First-principles data

When a neutral O interstitial in Ge4SSeTe2 [R3m] (32-atom cell) is calculated with PBEsol (remark: doubtful: the cells may differ in a second way, such as a distortion that only some of them made, so their differences needn't come from the stated change), the maximum host-atom displacement is 0.724 Å.

When a neutral Na-on-Zn antisite in NaZnSeH [R-3m] (32-atom cell) is calculated with r2SCAN, the maximum host-atom displacement is 0.602 Å.

We ran r2SCAN on the neutral H_i defect in hexagonal AlV3C2 [P63/mmc] (48-atom cell) and found that its maximum host-atom displacement is 0.067 Å.

When a neutral F interstitial in FrAsH [C2/m] (36-atom cell) is calculated with r2SCAN, the maximum host-atom displacement is 0.601 Å.

When the neutral O_i defect in tetragonal Pd8Fe [I4/mmm] (27-atom cell) is calculated with PBEsol, the maximum host-atom displacement is 0.344 Å.

When the neutral N_i defect in rhombohedral Cu5Rh3 [R-3m] (32-atom cell) is calculated with r2SCAN, the maximum host-atom displacement is 0.132 Å.

When the neutral P_i defect in trigonal Ni2ScP2 [P-3m1] (30-atom cell) is calculated with r2SCAN, the maximum host-atom displacement is 1.624 Å.

We ran r2SCAN on the neutral V_Sn defect (next to 4 Si) in orthorhombic SnGe2Si4 [Imm2] (28-atom cell) and found that its maximum host-atom displacement is 2.744 Å.